First-principles data

| Formula | Space group | System | Method | Result |
|---|---|---|---|---|
| Ba$_{2}$BiBr | R-3m | -1% biaxial strain in the (0001) plane | PET-OMat-S (machine-learned potential) | mean atomic volume 44.5 A^3/atom |
| Sc$_{2}$AgMg | Cmcm | - | PBEsol | density of states within about 0.2 eV of the Fermi energy 0.946 states/eV per atom |
| C$_{2}$H$_{2}$N$_{6}$O$_{4}$ | P2$_{1}$/c | at 3 GPa | DD-RSH-CAM | calculated lowest direct band-gap energy E$_{dir}$ 6.849 eV |
| TaZrSe2 | P63/mmc | - | HISS | density of states within about 0.2 eV of the Fermi energy 0.791 states/eV per atom; arithmetic mean of the Voigt and Reuss shear moduli 30.94 GPa; E$_{VRH}$ 84.26 GPa; elastic constant C$_{11}$ 175.7 GPa; elastic constant C$_{12}$ 40.27 GPa; elastic constant C$_{13}$ 47.37 GPa |